Compound, Space group, Theory, ΔE (vs. P4/nmm phase) [meV per atom]
O₃W, "P4̄2₁m, #113", WC, -2.89